Simulation summary

formula, system, method, remark, result
N on O's site in amorphous In-Zn oxide (In:Zn = 1:5), "at an O site originally bonded to Zn at 1.90 Å, Zn at 1.91 Å, Zn at 1.92 Å, In at 2.30 Å, Fermi level at the conduction band minimum, against ½N2 and ½O2", DFT (r2SCAN), "a learned potential made the glass; not checked against measurements, and a related check on crystals missed; one site in one model; may include the glass's own relaxation", formation energy of the defect in the -1 charge state 4.15 eV
amorphous InGaZnO4 of low density (5.53 g/cm³), "Ga atom (neighbours O at 1.82, 1.83 and 1.85 Å; H at 1.63 Å; nearest metal Zn at 3.10 Å; 1.63 Å from the defect) at an O vacancy holding one H (charge +1; as H on metal; the missing O was bonded to 1 Ga and 2 Zn; nearest metals Zn at 2.1 Å, Ga at 2.2 Å, Zn at 2.5 Å, Zn at 3.3 Å and Ga at 3.8 Å)", HSE06 on r2SCAN geometries, such values missed their lab check; a learned potential made the glass; includes a lasting rearrangement of the glass, nuclear quadrupole coupling constant C_Q of ⁷¹Ga 9.8 MHz; ηQ 0.70
aqueous [In(C6H4N3)(H2O)6]²⁺, "pentagonal bipyramidal, singlet, ligand bound by 1 ring N; ligand, in any protonation state: benzotriazole", B3LYP-D4/C-PCM with no outer waters, -, O–H bond length for the most positively charged H 0.974 Å; E_ZPE 643.3 kJ/mol; coordination number of In 7
T-phase (P42/nmc) Hf0.5Zr0.5O2 (110) film with 12 layers of metal ions and vacuum on both sides, "clean slab, Hf and Zr on alternating planes, indexed to a 3.6 × 3.6 × 5.2 Å bulk cell", r2SCAN+rVV10, not checked against measurements; it may have no barrier to the lower form; only metastable, cation layer 7–8 spacing (numbering from the higher-E_vac side) 2.537 Å; cation layer 8–9 spacing (numbering from the higher-E_vac side) 2.566 Å; cation layer 9–10 spacing (numbering from the higher-E_vac side) 2.583 Å; cation layer 10–11 spacing (numbering from the higher-E_vac side) 2.653 Å; cation layer 11–12 spacing (numbering from the higher-E_vac side) 2.664 Å
gas-phase dissociative ionization e⁻ + GaMeF2 → GaF2 + CH3⁺ + 2 e⁻, -, CCSD(T)//ωB97X-D3(BJ), not checked against measurements, 0 K thermochemical threshold energy 13.18 eV
the gas-phase dissociative electron attachment e⁻ + Rh(iPr-amd)(CO) → Rh(CO)⁻ + iPr-amd, "iPr-amd: N,N'-diisopropylacetamidinato", ωB97M-V//ωB97X-D3(BJ), not checked against measurements, 0 K thermochemical threshold energy 2.29 eV
bare (110) face of RuAl, "surface Ru atom (bonded to H, 6 Al and 4 Ru; level with the adsorbate-free surface's top heavy atom) beside intact adsorbed HfCp(NMe2)3, adsorption density 1.00 nm⁻²", r2SCAN ΔSCF on r2SCAN+rVV10 geometries, "its lab check passed, but had no case like this; partly dissociated, with a bond stretched by over 18%; at best metastable, as a reacted form is lower", Ru 3d5/2 core-level shift with respect to the substrate line -0.16 eV; Ru 3d5/2 BE shift from the substrate line (initial-state part only) -0.04 eV; final-state component of the Ru 3d5/2 CLS (referenced to the substrate line) -0.12 eV
a-InGaZnO (In:Ga:Zn = 2:3:1), "In atom (neighbours O at 2.08, 2.09, 2.12, 2.14 and 2.24 Å; nearest metal Zn at 3.12 Å; 4.13 Å from the defect) at an O vacancy (charge +1; the missing O was bonded to 1 In and 2 Ga; nearest metals Ga at 1.8 Å, In at 1.9 Å, Ga at 2.8 Å, Ga at 3.2 Å and Ga at 3.6 Å)", HSE06 on r2SCAN geometries, a learned potential made the glass; this form is never the stable one in HSE06, Ns↑ − Ns↓ in the atom's PAW sphere -0.001 electrons; p-electron spin moment of the atom within its PAW sphere -0.001 electrons; d-orbital spin population in the atom's PAW sphere 0.000 electrons